First-principles data

crystal & space group & system & functional & computed bandgap energy [eV] \\
\hline
C8H18N2Te4 & C2/m & at 1 GPa & TASK & 0.85 \\